{"compound": "baddeleyite-type HfO2", "system": "P-for-O substitution (P_O), O_3c site, defect charge +5, P relaxed to an interstitial-like position next to the vacated site", "method": "r²SCAN", "P off-site displacement Δr [Å]": 1.32}
{"compound": "zinc-blende AlAs", "system": "P-for-Al substitution (P_Al), zero net charge", "method": "r²SCAN", "P off-site displacement Δr [Å]": 0.00}
{"compound": "wurtzite AlN", "system": "P-for-Al substitution (P_Al), charge state +2", "method": "r²SCAN", "P off-site displacement Δr [Å]": 0.01}
{"compound": "alpha-Al2O3", "space_group": "No. 167", "system": "P-for-O substitution (P_O), charge state -1", "method": "r²SCAN", "P off-site displacement Δr [Å]": 0.13}
{"compound": "zinc-blende GaAs", "space_group": "No. 216", "system": "P-for-As substitution (P_As), zero net charge", "method": "r²SCAN", "P off-site displacement Δr [Å]": 0.00}